First-principles data

Task: estimate the rigid-ion Morse (force field) result for ordered Ge0.5Si0.5O2 [Cc] (remark: doubtful: it relaxed to a cell whose proportions differ from the given one's by over 8%).
Answer: total energy with respect to the Cm configuration with 75% unlike-atom pairs 10.98 meV/atom

Task: estimate the DFT-LDA result for ordered Sn0.375Ge0.625Se [Cm] (Cm order with 25% unlike pairs) (remark: doubtful: it includes the strain energy of another functional's geometry).
Answer: total energy with respect to the Cm configuration with 75% unlike-atom pairs 4.828 meV/atom